DFT results

According to r2SCAN, AgPd2Ca6 (Immm, #71) has a mean atoms-in-molecules (AIM) charge on Ca of 1.12 e, a mean atoms-in-molecules (AIM) charge on Pd of -2.30 e and a mean atoms-in-molecules (AIM) charge on Ag of -2.11 e.
According to r2SCAN, TaSr2Na3O6 (C2/m, #12) has a mean atoms-in-molecules (AIM) charge on Na of 0.87 e, a mean atoms-in-molecules (AIM) charge on Sr of 1.55 e, a mean atoms-in-molecules (AIM) charge on Ta of 2.94 e and a mean atoms-in-molecules (AIM) charge on O of -1.44 e.